| compound | symmetry | case | method | result |
|---|---|---|---|---|
| Li3MgLa2Pd4 | #21 | - | DFT-PBEsol | mean atomic volume 19 Å3/atom |
| Ra2MgF6 | #139 | - | DFT-r2SCAN | average electron effective mass 0.42 m_0 |
| Mg3Zn3SSe2Te3 | #6 | - | MACE-MPA-0 (machine-learned potential) | bulk elastic modulus 45 GPa |
| Cd5Cu | P4/mmm | on the lattice of Au5Cu | LDA (VWN) | calculated bandgap energy 0.0 eV |